Simulation summary

According to harmonic transition-state theory on r2SCAN+rVV10//rev-vdW-DF2, the reaction Rh(cod)(Cp)* + O* → Rh(cyclo[CCHCHCHCH])(cod)* + OH* on Rh(111) precovered with 5.1 O per nm² (1.57 nm² cell, cod: 1,5-cyclooctadiene) (remark: the same calculation in rev-vdW-DF2 missed its lab check on clean surfaces' barriers; the barrier may be too high, as the path starts above the reactants' lowest state; a lower path, on which other bonds change too, may exist; the slab's lower magnetic state isn't used; may be too fast, as any rise to the separated fragments isn't counted) has a log10 of the forward rate constant in s⁻¹ at 200 °C, per site at unit coverages of -2.3, a log10 of the forward rate constant in s⁻¹ at 300 °C, per site at unit coverages of 0.4 and a log10 of the forward rate constant in s⁻¹ at 400 °C, per site at unit coverages of 2.2.

According to harmonic transition-state theory on rev-vdW-DF2, the reaction AlHCl2* → AlHCl* + Cl* on Ru(0001) (remark: this method missed its lab check on barriers; the saddle is mainly another motion than the bond's breaking) has a log10(k_1/s⁻¹), forward step, T = 200 °C of 11.5, a log10(k_1/s⁻¹), forward step, T = 300 °C of 11.7, a log10(k_1/s⁻¹), forward step, T = 400 °C of 11.8, a log10 of the reverse rate constant in s⁻¹ at 300 °C, per site at unit coverages of 8.5 and a log10 of the reaction probability per gas-surface collision at 300 °C of 0.0.

According to harmonic transition-state theory on optB88-vdW//rev-vdW-DF2, Ti–ligand bond breaking in Ti(HN(CH3)2)(NH2)* to produce Ti(NH2)* + HN(CH3)2* on the N/Ti-terminated TiN(100) slab (remark: the same calculation in rev-vdW-DF2 missed its lab check on barriers) has a log10(k_1/s⁻¹), forward step, T = 200 °C of 2.7, a log10(k_1/s⁻¹), forward step, T = 300 °C of 4.4, a log10(k_1/s⁻¹), forward step, T = 400 °C of 5.6 and a log10 of the reverse rate constant in s⁻¹ at 300 °C, per site at unit coverages of 8.2.

According to harmonic transition-state theory on r2SCAN+rVV10//rev-vdW-DF2, C2(ads) → 2 C(ads) on W(110) (remark: the same calculation in rev-vdW-DF2 missed its lab check on barriers) has a log10(k_1/s⁻¹), forward step, T = 200 °C of -6.9, a log10(k_1/s⁻¹), forward step, T = 300 °C of -3.3, a log10(k_1/s⁻¹), forward step, T = 400 °C of -0.8 and a log10 of the reverse rate constant in s⁻¹ at 300 °C, per site at unit coverages of -3.1.

At the harmonic transition-state theory on r2SCAN+rVV10//rev-vdW-DF2 level, the elementary step MoHO2I* + H* → MoO2I* + H2* on Mo(110) (remark: the same calculation in rev-vdW-DF2 missed its lab check on barriers; only an estimate, as no saddle converged) shows a log10 of the forward rate constant in s⁻¹ at 200 °C, per site at unit coverages of 0.2, a log10 of the forward rate constant in s⁻¹ at 300 °C, per site at unit coverages of 2.8 and a log10 of the forward rate constant in s⁻¹ at 400 °C, per site at unit coverages of 4.6.

According to harmonic transition-state theory on rev-vdW-DF2, SiHBr2_ads → SiBr2_ads + H_ads on silicon-terminated TiSi2(111) with the C54 structure (remark: this method missed its lab check on barriers) has a log10(k_1/s⁻¹), forward step, T = 200 °C of 10.3, a log10(k_1/s⁻¹), forward step, T = 300 °C of 10.7, a log10(k_1/s⁻¹), forward step, T = 400 °C of 11.0 and a log10 of the reverse rate constant in s⁻¹ at 300 °C, per site at unit coverages of 9.7.

According to harmonic transition-state theory on rev-vdW-DF2, the reaction CpH* → (Cp)* + H* on Al-terminated γ-TiAl(110) (remark: this method missed its lab check on barriers) has a log10(k_1/s⁻¹), forward step, T = 200 °C of 7.9, a log10(k_1/s⁻¹), forward step, T = 300 °C of 8.9, a log10(k_1/s⁻¹), forward step, T = 400 °C of 9.7, a log10 of the reverse rate constant in s⁻¹ at 300 °C, per site at unit coverages of 2.5 and a log10 of the reaction probability per gas-surface collision at 300 °C of -2.6.

At the harmonic transition-state theory on rev-vdW-DF2 level, I atom transfer from adsorbed WI4 to the Si-terminated (112) surface of tetragonal WSi2, leaving WI3* (remark: this method missed its lab check on barriers; the surface itself rearranges) shows a log10(k_1/s⁻¹), forward step, T = 200 °C of 11.6, a log10(k_1/s⁻¹), forward step, T = 300 °C of 11.7, a log10(k_1/s⁻¹), forward step, T = 400 °C of 11.8 and a log10 of the reverse rate constant in s⁻¹ at 300 °C, per site at unit coverages of -4.0.

According to harmonic transition-state theory on optB88-vdW//rev-vdW-DF2, the bond scission of adsorbed BNB that gives BN* and B* on iridium (111) (remark: the same calculation in rev-vdW-DF2 missed its lab check on barriers) has a log10(k_1/s⁻¹), forward step, T = 200 °C of -4.2, a log10(k_1/s⁻¹), forward step, T = 300 °C of -1.2, a log10(k_1/s⁻¹), forward step, T = 400 °C of 0.9 and a log10 of the reverse rate constant in s⁻¹ at 300 °C, per site at unit coverages of 7.5.

At the harmonic transition-state theory on rev-vdW-DF2 level, the bond scission of adsorbed CH2C(CH2)NH2 that gives CH2C(CH2)NH* and H* on copper (111) (remark: this method missed its lab check on barriers) shows a log10(k_1/s⁻¹), forward step, T = 200 °C of 0.1, a log10(k_1/s⁻¹), forward step, T = 300 °C of 2.3, a log10(k_1/s⁻¹), forward step, T = 400 °C of 4.0 and a log10 of the reverse rate constant in s⁻¹ at 300 °C, per site at unit coverages of 6.6.

At the harmonic transition-state theory on RPBE//rev-vdW-DF2 level, CH3CH2CH2CH_ads → CH3CH2CH2C_ads + H_ads on silicon-terminated CoSi2(111) shows a log10(k_1/s⁻¹), forward step, T = 200 °C of 0.0, a log10(k_1/s⁻¹), forward step, T = 300 °C of 2.3, a log10(k_1/s⁻¹), forward step, T = 400 °C of 4.0 and a log10 of the reverse rate constant in s⁻¹ at 300 °C, per site at unit coverages of 6.9.

At the harmonic transition-state theory on optB88-vdW//rev-vdW-DF2 level, the bond scission of adsorbed CH3CH(CH3)NC(CH3)(O)NCH(CH3)CH3 that gives CH3CH(CH3)NC(CH3)(O)NC(CH3)CH3* and H* on cobalt (0001) (remark: the same calculation in rev-vdW-DF2 missed its lab check on barriers) shows a log10(k_1/s⁻¹), forward step, T = 200 °C of 8.6, a log10(k_1/s⁻¹), forward step, T = 300 °C of 9.3, a log10(k_1/s⁻¹), forward step, T = 400 °C of 9.8 and a log10 of the reverse rate constant in s⁻¹ at 300 °C, per site at unit coverages of 4.9.

At the harmonic transition-state theory on r2SCAN+rVV10//rev-vdW-DF2 level, the reaction Ir(acac)(CO)2* → Ir(acac)(CO)* + CO* on Si-terminated IrSi(011) (axes b < a < c) (acac: acetylacetonate) (remark: the same calculation in rev-vdW-DF2 missed its lab check on barriers; the saddle has no imaginary mode on a rigid slab) shows a log10(k_1/s⁻¹), forward step, T = 200 °C of 6.5, a log10(k_1/s⁻¹), forward step, T = 300 °C of 7.6, a log10(k_1/s⁻¹), forward step, T = 400 °C of 8.5, a log10 of the reverse rate constant in s⁻¹ at 300 °C, per site at unit coverages of -0.8 and a log10 of the reaction probability per gas-surface collision at 300 °C of 0.0.

According to harmonic transition-state theory on rev-vdW-DF2, MoOBr2_ads → MoOBr_ads + Br_ads on silicon-terminated Mo3Si(110) (remark: this method missed its lab check on barriers) has a log10(k_1/s⁻¹), forward step, T = 200 °C of 10.4, a log10(k_1/s⁻¹), forward step, T = 300 °C of 10.8, a log10(k_1/s⁻¹), forward step, T = 400 °C of 11.1 and a log10 of the reverse rate constant in s⁻¹ at 300 °C, per site at unit coverages of 11.6.

At the harmonic transition-state theory on RPBE//rev-vdW-DF2 level, SiH3Cl* → SiH2Cl* + H* on the Si-terminated (10-11) surface of hexagonal MoSi2 (remark: the saddle is mainly another motion than the bond's breaking; further bonds break past the saddle; the reactant is unbound in this method, so this means little) shows a log10(k_1/s⁻¹), forward step, T = 200 °C of 8.4, a log10(k_1/s⁻¹), forward step, T = 300 °C of 9.0 and a log10(k_1/s⁻¹), forward step, T = 400 °C of 9.5.

At the harmonic transition-state theory on rev-vdW-DF2 level, the loss of one H atom from adsorbed C2H6 to the Al/Rh-terminated RhAl(110) surface, leaving C2H5* and H* (remark: this method missed its lab check on barriers) shows a log10(k_1/s⁻¹), forward step, T = 200 °C of 4.7, a log10(k_1/s⁻¹), forward step, T = 300 °C of 5.9, a log10(k_1/s⁻¹), forward step, T = 400 °C of 6.8, a log10 of the reverse rate constant in s⁻¹ at 300 °C, per site at unit coverages of 8.6 and a log10 of the reaction probability per gas-surface collision at 300 °C of -6.2.

At the harmonic transition-state theory on RPBE//rev-vdW-DF2 level, the reaction SiHCl* → SiCl* + H* on Ru/Si-terminated CsCl-type RuSi(110) shows a log10(k_1/s⁻¹), forward step, T = 200 °C of 10.0, a log10(k_1/s⁻¹), forward step, T = 300 °C of 10.6, a log10(k_1/s⁻¹), forward step, T = 400 °C of 11.0 and a log10 of the reverse rate constant in s⁻¹ at 300 °C, per site at unit coverages of 10.2.

At the harmonic transition-state theory on r2SCAN+rVV10//rev-vdW-DF2 level, Mo(NH)(OH)Cl(ad) → Mo(NH)(OH)(ad) + Cl(ad) on β-Mo2N(001) (Mo/N-terminated) (remark: the same calculation in rev-vdW-DF2 missed its lab check on barriers) shows a log10(k_1/s⁻¹), forward step, T = 200 °C of 11.4, a log10(k_1/s⁻¹), forward step, T = 300 °C of 11.6, a log10(k_1/s⁻¹), forward step, T = 400 °C of 11.7 and a log10 of the reverse rate constant in s⁻¹ at 300 °C, per site at unit coverages of 9.7.

According to harmonic transition-state theory on rev-vdW-DF2, the elementary step CH3NH* → CH3* + NH* on NiSi(111) with mixed Ni/Si termination (remark: this method missed its lab check on barriers) has a log10(k_1/s⁻¹), forward step, T = 200 °C of -7.3, a log10(k_1/s⁻¹), forward step, T = 300 °C of -3.8, a log10(k_1/s⁻¹), forward step, T = 400 °C of -1.3 and a log10 of the reverse rate constant in s⁻¹ at 300 °C, per site at unit coverages of -11.9.

According to harmonic transition-state theory on rev-vdW-DF2, the reaction star-C4* → CCC* + C* on Al/Co-terminated CoAl(110) (star-C4: three bare carbon atoms around a fourth) (remark: this method missed its lab check on barriers; the program warned about an electronic state) has a log10(k_1/s⁻¹), forward step, T = 200 °C of 7.2, a log10(k_1/s⁻¹), forward step, T = 300 °C of 8.2, a log10(k_1/s⁻¹), forward step, T = 400 °C of 9.0 and a log10 of the reverse rate constant in s⁻¹ at 300 °C, per site at unit coverages of -2.8.